Simulation summary

crystal & space group & system & theory & remark & surface energy γ [J m⁻²] \\
\hline
Co3Pt4Cu intermetallic & P4/mmm & (110) surface, 5.7 Å thick film & EAM (force field) & - & 2.5 \\
Na6OTe2 & P-3m1 & (10-10) surface, 5.9 Å film & GGA-PBEsol & - & 0.4 \\
V5Ru2 intermetallic & C2/m & (100) surface, 4.6 Å thick film & BEEF-vdW & doubtful: it includes the strain energy of another functional's geometry & 3.2 \\
Ag2GeS3 & Cc & (010) surface, 18.1 Å thick film & r2SCAN meta-GGA & - & 0.4 \\
tetragonal zircon BiVO4 & I41/amd & (100) surface, 11.0 Å film & r2SCAN meta-GGA & - & 0.4 \\
VCo3Ni3 intermetallic & P6_3/m & (0001) surface, 10.0 Å thick film & r2SCAN+rVV10 & doubtful: it includes the strain energy of another functional's geometry & 2.7 \\
V8Pt intermetallic & I4/mmm & (101) surface, 5.7 Å thick film & PET-OMat-S (machine-learned potential) & - & 2.6 \\
CaP3 (calcium phosphide) & C2/m & (100) surface, 7.9 Å thick film & PET-OMat-S (machine-learned potential) & - & 0.9 \\
BaFMgP & P4/nmm & (100) surface, 8.6 Å thick film & vdW-DF-C09 & doubtful: it includes the strain energy of another functional's geometry & 1.1 \\
FePt3Ga intermetallic & C2/c & (010) surface, 21.7 Å thick film & HSEsol & doubtful: it includes the strain energy of another functional's geometry & 2.2 \\
BeCdHgTe3 & Cm & (010) surface, 10.9 Å film & HSE06 hybrid DFT & - & 0.2 \\
ordered MgS0.5Se0.5 & Pmmn & (010) surface, 16.0 Å thick film & GGA-PBEsol & - & 0.4 \\
Ti3PdNi2 & P4/mmm & (101) surface, 10.8 Å film & rMS-RPBEl & doubtful: it includes the strain energy of another functional's geometry & 2.1 \\
Cd2S2Se3Zn3 & R3m & (11-20) surface, 8.0 Å thick film & GGA-PBEsol & - & 0.4 \\
MgCo5Ga4 intermetallic & P4/mmm & (110) surface, 4.1 Å thick film & r2SCAN meta-GGA & doubtful & 1.2 \\
MnFe2Ni3 intermetallic & C2/m & (100) surface, 11.1 Å thick film & PET-OMat-S (machine-learned potential) & - & 2.4 \\